{"formula": "HfSiO4", "sg": "I41/amd", "case": "P on Si's site next to interstitial H, charge -1, spin 1/2, about C1 symmetry, nucleus: O with 1 P at 1.73 Å and 2 Hf at 2.09 to 2.12 Å, 1.73 Å from the atom with the most spin", "xc": "DD-PBE0 on HSE06 geometries", "remark": "this charge is never the stable one; the sign means little, as η is near 1", "quadrupole coupling eQVzz/h of ¹⁷O [MHz]": -3.68}